Simulation summary

formula  system  theory  remark  result
bcc W(110) with one adsorbed Ta atom per cell  114 Å² surface cell  PBEsol + Boltzmann transport  the same calculation in r2SCAN missed its lab check  1 - p (0 for a specular surface) 0.389; Δρ·d per surface, thick-film limit, averaged over current directions 5.22 μΩ cm nm; one surface's contribution to (ρ − ρ0)d in a thick film with current along [001] 6.39 μΩ cm nm; one surface's contribution to (ρ − ρ0)d in a thick film with current along [1-10] 4.05 μΩ cm nm; defect cross-section for diffuse scattering 37.4 Å²; added resistivity × thickness versus the clean surface, scaled to one defect per nm² 5.02 μΩ cm nm
Ru2Al3(110) (Os2Al3 structure type) with a single O atom adsorbed per surface supercell  in-plane cell area 155 Å²  LAK + Boltzmann transport  the same calculation in r2SCAN missed its lab check on pure metals  1 - p (0 for a specular surface) 0.759; Δρ·d per surface, thick-film limit, averaged over current directions 38.95 μΩ cm nm; one surface's contribution to (ρ − ρ0)d in a thick film with current along [1-10] 24.34 μΩ cm nm; one surface's contribution to (ρ − ρ0)d in a thick film with current along [001] 53.55 μΩ cm nm; defect cross-section for diffuse scattering 54.7 Å²; added resistivity × thickness versus the clean surface, scaled to one defect per nm² 28.07 μΩ cm nm
H-covered RhAl(110) (CsCl structure type), 8.0 H atoms nm⁻², random deposition followed by annealing  averaged over 2 configurations, surface cell area 100 Å²  r2SCAN + Boltzmann transport  this method missed its lab check on pure metals; a wider cell would probably scatter more  1 - p (0 for a specular surface) 0.399; Δρ·d per surface, thick-film limit, averaged over current directions 11.30 μΩ cm nm; one surface's contribution to (ρ − ρ0)d in a thick film with current along [001] 14.07 μΩ cm nm; one surface's contribution to (ρ − ρ0)d in a thick film with current along [1-10] 8.56 μΩ cm nm
Al-terminated θ-CuAl2(100) with 7.8 O atoms per nm², deposited at random and annealed  ensemble average of 2 samples, bulk truncated with the top layer 1.09 Å above the next (Al) layer, lateral cell area 115 Å²  r2SCAN + Boltzmann transport  this method missed its lab check on pure metals; the bare face reconstructs in this cell  1 - p (0 for a specular surface) 0.807; Δρ·d per surface, thick-film limit, averaged over current directions 11.76 μΩ cm nm; one surface's contribution to (ρ − ρ0)d in a thick film with current along [001] 10.44 μΩ cm nm; one surface's contribution to (ρ − ρ0)d in a thick film with current along [010] 13.09 μΩ cm nm
fcc Al(111) with a thin SiOCH capping layer generated by melt-quench  52×10¹⁸ atoms/m² layer, arithmetic mean of 2 samples, lateral supercell area 111 Å²  r2SCAN + Boltzmann transport  this method missed its lab check; a learned potential made the layer  1 - p (0 for a specular surface) 0.867; surface-scattering contribution to the resistivity–thickness product per surface, thick-film limit 8.21 μΩ cm nm
HfAl (CrB-type) (001) plane, no roughness or adsorbates  primitive 2D unit cell of the surface  r2SCAN + Boltzmann transport  this method missed its lab check on pure metals  1 - p (0 for a specular surface) 0.052; Δρ·d per surface, thick-film limit, averaged over current directions 1.17 μΩ cm nm; one surface's contribution to (ρ − ρ0)d in a thick film with current along [100] 0.46 μΩ cm nm; one surface's contribution to (ρ − ρ0)d in a thick film with current along [010] 1.88 μΩ cm nm; degree of diffuse electron scattering 1 - p without relaxation (0 when purely specular) 0.090; thickness-normalized surface resistivity contribution, Δρ·t per surface, thick film, hypothetical perfectly diffuse surface 22.55 μΩ cm nm
Al-terminated CsCl-type NiAl(100) under a thin melt-quenched Ta layer  26×10¹⁸ atoms/m² layer, arithmetic mean of 2 samples, lateral supercell area 131 Å²  r2SCAN + Boltzmann transport  this method missed its lab check on pure metals; a learned potential made the layer; so thin a layer can crystallize, which makes the result depend on the cell  1 - p (0 for a specular surface) 0.759; surface-scattering contribution to the resistivity–thickness product per surface, thick-film limit 8.63 μΩ cm nm
body-centered cubic Mo(211) covered by a thin melt-quenched TaN overlayer  44×10¹⁸ atoms/m² layer, arithmetic mean of 2 samples, lateral supercell area 146 Å²  LAK + Boltzmann transport  the same calculation in r2SCAN missed its lab check; a learned potential made the layer  1 - p (0 for a specular surface) 0.763; Δρ·d per surface, thick-film limit, averaged over current directions 9.05 μΩ cm nm; one surface's contribution to (ρ − ρ0)d in a thick film with current along [1-1-1] 8.15 μΩ cm nm; one surface's contribution to (ρ − ρ0)d in a thick film with current along [01-1] 9.95 μΩ cm nm
fcc Rh(110) with one adsorbed N atom per cell  123 Å² surface cell  LAK + Boltzmann transport  the same calculation in r2SCAN missed its lab check  1 - p (0 for a specular surface) 0.608; Δρ·d per surface, thick-film limit, averaged over current directions 3.61 μΩ cm nm; one surface's contribution to (ρ − ρ0)d in a thick film with current along [1-10] 3.04 μΩ cm nm; one surface's contribution to (ρ − ρ0)d in a thick film with current along [001] 4.18 μΩ cm nm; defect cross-section for diffuse scattering 10.4 Å²; added resistivity × thickness versus the clean surface, scaled to one defect per nm² 0.62 μΩ cm nm
O-covered hcp Ru(10-11), 7.6 O atoms nm⁻², random deposition followed by annealing  mean of 2 samples, cut with its top layer 0.34 Å above the next, 105 Å² surface cell  LAK + Boltzmann transport  the same calculation in r2SCAN missed its lab check  1 - p (0 for a specular surface) 0.884; Δρ·d per surface, thick-film limit, averaged over current directions 7.95 μΩ cm nm; one surface's contribution to (ρ − ρ0)d in a thick film with current along [1-210] 8.07 μΩ cm nm; one surface's contribution to (ρ − ρ0)d in a thick film with current along [10-1-2] 7.82 μΩ cm nm
fcc Ag(111) with one adsorbed Ag atom per cell  117 Å² surface cell  LAK + Boltzmann transport  the same calculation in r2SCAN missed its lab check  1 - p (0 for a specular surface) 0.263; surface-scattering contribution to the resistivity–thickness product per surface, thick-film limit 4.08 μΩ cm nm; defect cross-section for diffuse scattering 19.9 Å²; added resistivity × thickness versus the clean surface, scaled to one defect per nm² 3.09 μΩ cm nm
L1_2-ordered Al3Li(111) with a single N adatom per supercell  in-plane cell area 111 Å²  r2SCAN + Boltzmann transport  this method missed its lab check on pure metals  1 - p (0 for a specular surface) 0.744; surface-scattering contribution to the resistivity–thickness product per surface, thick-film limit 10.77 μΩ cm nm; defect cross-section for diffuse scattering 6.5 Å²; added resistivity × thickness versus the clean surface, scaled to one defect per nm² 0.94 μΩ cm nm
Pmmn Cu3Al(100) with one adsorbed O atom per cell  92 Å² surface cell, with the a axis shorter than b  LAK + Boltzmann transport  the same calculation in r2SCAN missed its lab check on pure metals  1 - p (0 for a specular surface) 0.438; Δρ·d per surface, thick-film limit, averaged over current directions 7.73 μΩ cm nm; one surface's contribution to (ρ − ρ0)d in a thick film with current along [001] 6.96 μΩ cm nm; one surface's contribution to (ρ − ρ0)d in a thick film with current along [010] 8.51 μΩ cm nm; defect cross-section for diffuse scattering 30.7 Å²; added resistivity × thickness versus the clean surface, scaled to one defect per nm² 5.43 μΩ cm nm
fluorite AuAl2(110) with one adsorbed H atom per cell  153 Å² surface cell  r2SCAN + Boltzmann transport  this method missed its lab check on pure metals; the bare face reconstructs in this cell  1 - p (0 for a specular surface) 0.391; Δρ·d per surface, thick-film limit, averaged over current directions 6.94 μΩ cm nm; one surface's contribution to (ρ − ρ0)d in a thick film with current along [1-10] 5.31 μΩ cm nm; one surface's contribution to (ρ − ρ0)d in a thick film with current along [001] 8.52 μΩ cm nm; defect cross-section for diffuse scattering 16.3 Å²; added resistivity × thickness versus the clean surface, scaled to one defect per nm² 2.90 μΩ cm nm
Si-terminated C54 TiSi2(010) with 8.0 O atoms per nm², deposited at random and annealed  mean of 2 samples, cut with its top layer 0.72 Å above the next (Ti) layer, 163 Å² surface cell, with a the shortest axis and c the longest  PBEsol + Boltzmann transport  the same calculation in r2SCAN missed its lab check on pure metals; the bare face reconstructs in this cell  1 - p (0 for a specular surface) 0.770; Δρ·d per surface, thick-film limit, averaged over current directions 14.93 μΩ cm nm; one surface's contribution to (ρ − ρ0)d in a thick film with current along [100] 14.23 μΩ cm nm; one surface's contribution to (ρ − ρ0)d in a thick film with current along [001] 15.66 μΩ cm nm
L10 TiAl(111) with one adsorbed N atom per cell  in-plane cell area 111 Å²  PBEsol + Boltzmann transport  the same calculation in r2SCAN missed its lab check on pure metals  1 - p (0 for a specular surface) 0.890; Δρ·d per surface, thick-film limit, averaged over current directions 15.80 μΩ cm nm; one surface's contribution to (ρ − ρ0)d in a thick film with current along [1-10] 12.69 μΩ cm nm; one surface's contribution to (ρ − ρ0)d in a thick film with current along [11-2] 18.90 μΩ cm nm; defect cross-section for diffuse scattering 5.0 Å²; added resistivity × thickness versus the clean surface, scaled to one defect per nm² 0.89 μΩ cm nm
bare, step-free C11b WSi2(101) surface with Si as the terminating layer  as-cut spacing of 0.99 Å from the top layer to the (W) layer below, primitive surface cell  PBEsol + Boltzmann transport  the same calculation in r2SCAN missed its lab check on pure metals  1 - p (0 for a specular surface) 0.496; Δρ·d per surface, thick-film limit, averaged over current directions 47.16 μΩ cm nm; one surface's contribution to (ρ − ρ0)d in a thick film with current along [010] 5.79 μΩ cm nm; one surface's contribution to (ρ − ρ0)d in a thick film with current along [10-1] 87.91 μΩ cm nm; degree of diffuse electron scattering 1 - p without relaxation (0 when purely specular) 0.489; thickness-normalized surface resistivity contribution, Δρ·t per surface, thick film, hypothetical perfectly diffuse surface 95.17 μΩ cm nm
Al-terminated CsCl-type NiAl(100) with 7.6 O atoms per nm², deposited at random and annealed  mean of 2 samples, 131 Å² surface cell  PBEsol + Boltzmann transport  the same calculation in r2SCAN missed its lab check on pure metals  1 - p (0 for a specular surface) 0.756; surface-scattering contribution to the resistivity–thickness product per surface, thick-film limit 8.67 μΩ cm nm
I4/mmm Pt2Si(112) under a thin melt-quenched Al2O3 layer  51×10¹⁸ atoms/m² layer, arithmetic mean of 2 samples, lateral supercell area 137 Å²  r2SCAN + Boltzmann transport  this method missed its lab check on pure metals; a learned potential made the layer  1 - p (0 for a specular surface) 0.859; Δρ·d per surface, thick-film limit, averaged over current directions 25.77 μΩ cm nm; one surface's contribution to (ρ − ρ0)d in a thick film with current along [11-1] 23.93 μΩ cm nm; one surface's contribution to (ρ − ρ0)d in a thick film with current along [1-10] 27.52 μΩ cm nm
thin melt-quenched Ru film on fcc Rh(111)  32×10¹⁸ atoms/m² layer, arithmetic mean of 2 samples, lateral supercell area 100 Å²  LAK + Boltzmann transport  the same calculation in r2SCAN missed its lab check; a learned potential made the layer; so thin a layer can crystallize, which makes the result depend on the cell  1 - p (0 for a specular surface) 0.582; surface-scattering contribution to the resistivity–thickness product per surface, thick-film limit 3.01 μΩ cm nm
Al-terminated θ-CuAl2(001) under a thin melt-quenched SiO2 layer  40×10¹⁸ atoms/m² layer, arithmetic mean of 2 samples, lateral supercell area 144 Å²  r2SCAN + Boltzmann transport  this method missed its lab check on pure metals; a learned potential made the layer  1 - p (0 for a specular surface) 0.781; surface-scattering contribution to the resistivity–thickness product per surface, thick-film limit 15.53 μΩ cm nm
Cl/Al(111) (fcc) with one Cl adatom per cell  in-plane cell area 111 Å²  PBEsol + Boltzmann transport  the same calculation in r2SCAN missed its lab check  1 - p (0 for a specular surface) 0.502; surface-scattering contribution to the resistivity–thickness product per surface, thick-film limit 4.49 μΩ cm nm; defect cross-section for diffuse scattering 1.4 Å²; added resistivity × thickness versus the clean surface, scaled to one defect per nm² 0.13 μΩ cm nm
bcc Mo(100) roughened by 0.25 monolayer of its own atoms on random lattice sites  mean of 2 samples, 159 Å² surface cell  r2SCAN + Boltzmann transport  this method missed its lab check; the bare face reconstructs in this cell  1 - p (0 for a specular surface) 0.802; surface-scattering contribution to the resistivity–thickness product per surface, thick-film limit 10.26 μΩ cm nm
atomically smooth, adsorbate-free Si-terminated RuSi(100) with the CsCl structure  primitive 2D unit cell of the surface  r2SCAN + Boltzmann transport  this method missed its lab check on pure metals  1 - p (0 for a specular surface) 0.622; surface-scattering contribution to the resistivity–thickness product per surface, thick-film limit 20.61 μΩ cm nm; degree of diffuse electron scattering 1 - p without relaxation (0 when purely specular) 0.762; thickness-normalized surface resistivity contribution, Δρ·t per surface, thick film, hypothetical perfectly diffuse surface 33.11 μΩ cm nm